glassy (TiO2)0.773(Ta2O5)0.147(La2O3)0.08
functional: r²SCAN+rVV10
remark: a learned potential made the glass
harmonic heat capacity at 100 K: 0.177 J/g·K
harmonic heat capacity at 150 K: 0.274 J/g·K
harmonic heat capacity at 200 K: 0.351 J/g·K
harmonic heat capacity at 250 K: 0.409 J/g·K
harmonic heat capacity at 300 K: 0.452 J/g·K
harmonic heat capacity at 400 K: 0.508 J/g·K

glassy (Ga2O3)0.351(GeO2)0.378(WO3)0.27
functional: r²SCAN+rVV10
remark: a learned potential made the glass; the cells have voids
harmonic heat capacity at 500 K: 0.510 J/g·K
harmonic heat capacity at 600 K: 0.531 J/g·K

glassy B57N38H5 (3.420 g/cc)
functional: r²SCAN+rVV10
remark: a learned potential made the glass; the glass is under strong stress
harmonic heat capacity at 500 K: 1.31 J/g·K
harmonic heat capacity at 600 K: 1.50 J/g·K

glassy Si17B74O9 (at.%, 2.063 g/cc)
functional: r²SCAN+rVV10
remark: a learned potential made the glass
harmonic heat capacity at 500 K: 1.39 J/g·K
harmonic heat capacity at 600 K: 1.48 J/g·K

glassy Zr0.76Si0.24O1.172N0.552
functional: r²SCAN+rVV10
remark: a learned potential made the glass
harmonic heat capacity at 500 K: 0.574 J/g·K
harmonic heat capacity at 600 K: 0.597 J/g·K

glassy Si0.41Al0.3La0.29O0.999N0.47
functional: r²SCAN+rVV10
remark: a learned potential made the glass
harmonic heat capacity at 500 K: 0.621 J/g·K
harmonic heat capacity at 600 K: 0.653 J/g·K

glassy Si0.72Al0.28O0.726N0.756
functional: r²SCAN+rVV10
remark: a learned potential made the glass
harmonic heat capacity at 100 K: 0.197 J/g·K
harmonic heat capacity at 150 K: 0.355 J/g·K
harmonic heat capacity at 200 K: 0.497 J/g·K
harmonic heat capacity at 250 K: 0.620 J/g·K
harmonic heat capacity at 300 K: 0.722 J/g·K
harmonic heat capacity at 400 K: 0.873 J/g·K

glassy (Al2O3)0.37(TiO2)0.63
functional: r²SCAN+rVV10
remark: a learned potential made the glass
harmonic heat capacity at 500 K: 0.903 J/g·K
harmonic heat capacity at 600 K: 0.945 J/g·K

amorphous Ge34Sb34Te32
functional: r²SCAN+rVV10
remark: a learned potential made the glass
harmonic heat capacity at 100 K: 0.181 J/g·K
harmonic heat capacity at 150 K: 0.206 J/g·K
harmonic heat capacity at 200 K: 0.217 J/g·K
harmonic heat capacity at 250 K: 0.222 J/g·K
harmonic heat capacity at 300 K: 0.226 J/g·K
harmonic heat capacity at 400 K: 0.229 J/g·K

amorphous Co66Fe22B12
functional: r²SCAN
remark: a learned potential made the glass
harmonic heat capacity at 500 K: 0.454 J/g·K
harmonic heat capacity at 600 K: 0.460 J/g·K

glassy (Ta2O5)0.69(Ga2O3)0.26(Bi2O3)0.05
functional: r²SCAN+rVV10
remark: a learned potential made the glass
harmonic heat capacity at 100 K: 0.138 J/g·K
harmonic heat capacity at 150 K: 0.200 J/g·K
harmonic heat capacity at 200 K: 0.248 J/g·K
harmonic heat capacity at 250 K: 0.285 J/g·K
harmonic heat capacity at 300 K: 0.312 J/g·K
harmonic heat capacity at 400 K: 0.349 J/g·K

glassy (GeO2)0.913(Al2O3)0.087
functional: r²SCAN+rVV10
remark: a learned potential made the glass
harmonic heat capacity at 100 K: 0.227 J/g·K
harmonic heat capacity at 150 K: 0.330 J/g·K
harmonic heat capacity at 200 K: 0.411 J/g·K
harmonic heat capacity at 250 K: 0.476 J/g·K
harmonic heat capacity at 300 K: 0.528 J/g·K
harmonic heat capacity at 400 K: 0.601 J/g·K

a-W76P24 (at.%)
functional: r²SCAN
remark: a learned potential made the glass
harmonic heat capacity at 500 K: 0.164 J/g·K
harmonic heat capacity at 600 K: 0.166 J/g·K

glassy (HfO2)0.606(Ta2O5)0.143(SiO2)0.251
functional: r²SCAN+rVV10
remark: a learned potential made the glass
harmonic heat capacity at 100 K: 0.129 J/g·K
harmonic heat capacity at 150 K: 0.192 J/g·K
harmonic heat capacity at 200 K: 0.241 J/g·K
harmonic heat capacity at 250 K: 0.280 J/g·K
harmonic heat capacity at 300 K: 0.309 J/g·K
harmonic heat capacity at 400 K: 0.349 J/g·K

glassy (SnO2)0.8(HfO2)0.2
functional: r²SCAN+rVV10
remark: a learned potential made the glass
harmonic heat capacity at 100 K: 0.143 J/g·K
harmonic heat capacity at 150 K: 0.215 J/g·K
harmonic heat capacity at 200 K: 0.272 J/g·K
harmonic heat capacity at 250 K: 0.314 J/g·K
harmonic heat capacity at 300 K: 0.346 J/g·K
harmonic heat capacity at 400 K: 0.386 J/g·K

glassy 63.3In2O3·13SnO2·23.7ZnO
functional: r²SCAN+rVV10
remark: a learned potential made the glass
harmonic heat capacity at 100 K: 0.170 J/g·K
harmonic heat capacity at 150 K: 0.246 J/g·K
harmonic heat capacity at 200 K: 0.303 J/g·K
harmonic heat capacity at 250 K: 0.344 J/g·K
harmonic heat capacity at 300 K: 0.373 J/g·K
harmonic heat capacity at 400 K: 0.408 J/g·K

glassy (SnO2)0.69(WO3)0.16(ZnO)0.15
functional: r²SCAN+rVV10
remark: a learned potential made the glass
harmonic heat capacity at 100 K: 0.160 J/g·K
harmonic heat capacity at 150 K: 0.234 J/g·K
harmonic heat capacity at 200 K: 0.292 J/g·K
harmonic heat capacity at 250 K: 0.335 J/g·K
harmonic heat capacity at 300 K: 0.367 J/g·K
harmonic heat capacity at 400 K: 0.410 J/g·K

amorphous Si72La28 oxynitride with 69% N
functional: r²SCAN+rVV10
remark: a learned potential made the glass
harmonic heat capacity at 500 K: 0.607 J/g·K
harmonic heat capacity at 600 K: 0.642 J/g·K

glassy Fe57Si20B5P18 (at.%)
functional: r²SCAN
remark: a learned potential made the glass
harmonic heat capacity at 500 K: 0.543 J/g·K
harmonic heat capacity at 600 K: 0.551 J/g·K

glassy (SiO2)0.925(P2O5)0.075
functional: r²SCAN+rVV10
remark: a learned potential made the glass; the cells have voids
harmonic heat capacity at 100 K: 0.259 J/g·K
harmonic heat capacity at 150 K: 0.407 J/g·K
harmonic heat capacity at 200 K: 0.532 J/g·K
harmonic heat capacity at 250 K: 0.639 J/g·K
harmonic heat capacity at 300 K: 0.730 J/g·K
harmonic heat capacity at 400 K: 0.869 J/g·K

a-Ta78Ni22 (at.%)
functional: r²SCAN
remark: a learned potential made the glass; some cells are partly ordered
harmonic heat capacity at 100 K: 0.117 J/g·K
harmonic heat capacity at 150 K: 0.139 J/g·K
harmonic heat capacity at 200 K: 0.148 J/g·K
harmonic heat capacity at 250 K: 0.153 J/g·K
harmonic heat capacity at 300 K: 0.155 J/g·K
harmonic heat capacity at 400 K: 0.158 J/g·K

glassy La0.43Al0.22Hf0.18Zr0.17O0.735N0.626
functional: r²SCAN+rVV10
remark: a learned potential made the glass
harmonic heat capacity at 100 K: 0.155 J/g·K
harmonic heat capacity at 150 K: 0.223 J/g·K
harmonic heat capacity at 200 K: 0.275 J/g·K
harmonic heat capacity at 250 K: 0.313 J/g·K
harmonic heat capacity at 300 K: 0.341 J/g·K
harmonic heat capacity at 400 K: 0.377 J/g·K

a-Co62Cr20Si18 (at.%)
functional: r²SCAN
remark: a learned potential made the glass; some cells are partly ordered
harmonic heat capacity at 100 K: 0.239 J/g·K
harmonic heat capacity at 150 K: 0.334 J/g·K
harmonic heat capacity at 200 K: 0.385 J/g·K
harmonic heat capacity at 250 K: 0.415 J/g·K
harmonic heat capacity at 300 K: 0.433 J/g·K
harmonic heat capacity at 400 K: 0.452 J/g·K

glassy Si0.61Y0.39O0.604N0.801
functional: r²SCAN+rVV10
remark: a learned potential made the glass
harmonic heat capacity at 100 K: 0.189 J/g·K
harmonic heat capacity at 150 K: 0.301 J/g·K
harmonic heat capacity at 200 K: 0.394 J/g·K
harmonic heat capacity at 250 K: 0.471 J/g·K
harmonic heat capacity at 300 K: 0.533 J/g·K
harmonic heat capacity at 400 K: 0.622 J/g·K

glassy (ZnO)0.491(SnO2)0.282(Al2O3)0.129(In2O3)0.098
functional: r²SCAN+rVV10
remark: a learned potential made the glass
harmonic heat capacity at 100 K: 0.192 J/g·K
harmonic heat capacity at 150 K: 0.285 J/g·K
harmonic heat capacity at 200 K: 0.358 J/g·K
harmonic heat capacity at 250 K: 0.414 J/g·K
harmonic heat capacity at 300 K: 0.454 J/g·K
harmonic heat capacity at 400 K: 0.506 J/g·K

glassy (SiO2)0.508(Al2O3)0.13(ZnO)0.237(BaO)0.124
functional: r²SCAN+rVV10
remark: a learned potential made the glass
harmonic heat capacity at 500 K: 0.730 J/g·K
harmonic heat capacity at 600 K: 0.769 J/g·K

glassy 63.4SiO2·36.6SrO
functional: r²SCAN+rVV10
remark: a learned potential made the glass
harmonic heat capacity at 100 K: 0.252 J/g·K
harmonic heat capacity at 150 K: 0.363 J/g·K
harmonic heat capacity at 200 K: 0.449 J/g·K
harmonic heat capacity at 250 K: 0.519 J/g·K
harmonic heat capacity at 300 K: 0.575 J/g·K
harmonic heat capacity at 400 K: 0.659 J/g·K

glassy W72Y15N13 (at.%)
functional: r²SCAN
remark: a learned potential made the glass; the alloy has partly unmixed
harmonic heat capacity at 500 K: 0.164 J/g·K
harmonic heat capacity at 600 K: 0.165 J/g·K

glassy Ge26Te50Se24 (at.%)
functional: r²SCAN+rVV10
remark: a learned potential made the glass
harmonic heat capacity at 500 K: 0.242 J/g·K
harmonic heat capacity at 600 K: 0.243 J/g·K

glassy Si0.57Ba0.27B0.16O0.582N0.712
functional: r²SCAN+rVV10
remark: a learned potential made the glass
harmonic heat capacity at 100 K: 0.195 J/g·K
harmonic heat capacity at 150 K: 0.285 J/g·K
harmonic heat capacity at 200 K: 0.362 J/g·K
harmonic heat capacity at 250 K: 0.428 J/g·K
harmonic heat capacity at 300 K: 0.482 J/g·K
harmonic heat capacity at 400 K: 0.565 J/g·K

amorphous As39Se48Te13
functional: r²SCAN+rVV10
remark: a learned potential made the glass
harmonic heat capacity at 500 K: 0.293 J/g·K
harmonic heat capacity at 600 K: 0.294 J/g·K

amorphous C81Si19 at 2.140 g/cm³
functional: r²SCAN+rVV10
remark: a learned potential made the glass
harmonic heat capacity at 100 K: 0.176 J/g·K
harmonic heat capacity at 150 K: 0.339 J/g·K
harmonic heat capacity at 200 K: 0.498 J/g·K
harmonic heat capacity at 250 K: 0.644 J/g·K
harmonic heat capacity at 300 K: 0.774 J/g·K
harmonic heat capacity at 400 K: 0.985 J/g·K